DFT results

At the PBEsol level, B6As (R-3m) (+0.75% shear strain between [0001] and [11-20]) shows a static k value of 8.2.